Simulation summary

Task: estimate the r²SCAN+D3(BJ) result for TaWSSe3 [P-3m1] (at 4 GPa).
Answer: change in volume -6.573 %

Q: What does r2SCAN give for Hf2Nb2WC5 [R3m] (at 6 GPa)?
A: The change in volume is -1.919 %.

Task: estimate the r2SCAN result for tetragonal Fe₇Co₅PtNi [P4mm] (external pressure of 5 GPa).
Answer: change in volume -2.389 %

Task: estimate the r2SCAN result for rhombohedral Cd₇S₅SeTe [R3m] (external pressure of 3 GPa).
Answer: change in volume -3.611 %

Task: estimate the r2SCAN result for rhombohedral Ti₂V₂C₃ [R3m] (external pressure of 12 GPa).
Answer: change in volume -4.851 %

Task: estimate the r2SCAN result for tetragonal HfTaO₄ [P4/nmm] (external pressure of 10 GPa).
Answer: change in volume -3.163 %

Task: estimate the r2SCAN result for Pt5ZnP [P4/mmm] (at 5 GPa).
Answer: change in volume -2.005 %

Q: What does r2SCAN give for trigonal Ge₂Si₅C [P3m1] (external pressure of 12 GPa)?
A: The change in volume is -9.606 %.

Q: What does r2SCAN give for rhombohedral MgNi₄Ga₃ [R3̄m] (external pressure of 2 GPa)?
A: The change in volume is -1.279 %.

Task: estimate the PBEsol result for tetragonal Gd₂CuO₄ [I4/mmm] (external pressure of 4 GPa).
Answer: change in volume -2.457 %

Q: What does r2SCAN give for infinite-layer SrCuO₂ (external pressure of 2 GPa)?
A: The change in volume is -1.621 %.

Task: estimate the HSE06 result for tetragonal Cs₂TaOBr₅ [I4mm] (external pressure of 3 GPa).
Answer: change in volume -17.38 %